First-principles data

With hybrid DFT (HSE06), we obtain for the complex formed by a magnesium-on-hafnium substitution and an aluminum-on-hafnium substitution in baddeleyite-type hafnium oxide (remark: the host may rearrange around Al_Hf–Mg_Hf(-1)) a transition level above valence band (-1/-3) of 1.96 eV and a transition level below conduction band (-1/-3) of 3.72 eV.
Calculations on the complex formed by a hydrogen interstitial and a hydrogen interstitial in hafnon (hafnium silicate) with hybrid DFT (HSE06) yield a transition level above valence band (+2/0) of 3.85 eV, a transition level below conduction band (+2/0) of 3.39 eV, a transition level above valence band (0/-2) of 5.50 eV and a transition level below conduction band (0/-2) of 1.74 eV.
With r2SCAN with HSE06 band edges, we obtain for O vacancy in CaSc2TiO6 (R3) (site 9b at 0.08 0.71 0.28) (remark: further charges may be stable) a transition level above valence band (+2/+1) of 3.49 eV, a transition level below conduction band (+2/+1) of 1.71 eV, a transition level above valence band (+1/0) of 4.10 eV and a transition level below conduction band (+1/0) of 1.11 eV.
Calculations on a barium monovacancy in benitoite-type BaSi4O9 with hybrid DFT (HSE06) yield a transition level above valence band (-1/-2) of 0.97 eV and a transition level below conduction band (-1/-2) of 5.22 eV.
Calculations on O vacancy in Ca2BiVO6 (Cmc21) (site 8b at 0.15 0.5 0.75) with r2SCAN with HSE06 band edges (remark: further charges may be stable) yield a transition level above valence band (+2/0) of 2.28 eV and a transition level below conduction band (+2/0) of 1.93 eV.
Calculations on a vanadium-on-germanium substitution in ordered Ge0.25Si0.75O2 (No. 154) with hybrid DFT (HSE06) yield a transition level above valence band (+1/0) of 2.79 eV, a transition level below conduction band (+1/0) of 4.18 eV, a transition level above valence band (0/-1) of 4.78 eV and a transition level below conduction band (0/-1) of 2.19 eV.
Calculations on a zinc-on-silicon antisite in orthorhombic zinc silicon nitride (No. 33) with hybrid DFT (HSE06) yield a transition level above valence band (0/-1) of 0.97 eV, a transition level below conduction band (0/-1) of 3.86 eV, a transition level above valence band (-1/-2) of 1.69 eV and a transition level below conduction band (-1/-2) of 3.14 eV.
Calculations on a magnesium-on-gallium substitution in cubic gallium nitride with r2SCAN with HSE06 band edges (remark: further charges may be stable) yield a transition level above valence band (0/-1) of 0.41 eV and a transition level below conduction band (0/-1) of 2.60 eV. Experimentally, GaN (P63mc) has a defect level below the conduction band of 3.2 eV (for Mg, acceptor, approximate). Experimentally, GaN (wurtzite, P63mc) has a defect level above the valence band of 250 meV, or 0.25 eV (for Mg, acceptor, Ga site).